Computed values

| Compound | System | Functional | Remark | Electron Schottky barrier shift (positive if the effective work function rises) [eV] |
|---|---|---|---|---|
| carbon on nitrogen's site in a stack of monoclinic HfO2(010) sandwiched between TiN(001) electrodes with 3.7 more oxygen atoms per nm² | at interface 1, in the electrode monolayer next to the oxide, with 5 Ti–defect bonds, 9.4×10¹³ cm⁻² | PBEsol | one site in one model; only its sign was checked against measurements | 0.00 |
| H substituting for O in a stack of orthorhombic Hf0.5Zr0.5O2 sandwiched between TiN(111) electrodes | 0.9 Å from the outermost atomic plane of the electrode at interface 1, coordinated by 3 Ti and 1 Zr, 6.3×10¹³ cm⁻² | HSE06 | one site in one model; the oxide holds a little charge at the Fermi level; includes a false magnetism of the electrode; only its sign was checked against measurements | 0.03 |
| interstitial O in a stack of amorphous Al2O3 between Mo(110) electrodes | 3.3 Å inside the electrode from interface 1, 8.9×10¹³ per cm² | r²SCAN | one site in one model; only its sign was checked against measurements | -0.05 |